Simulation summary

La₅Au₂In [I4/mcm] by r²SCAN -> calculated band gap 0.0 eV
CsYGeSe₃ [P2₁/m] by r²SCAN+rVV10 -> calculated band gap 1.2 eV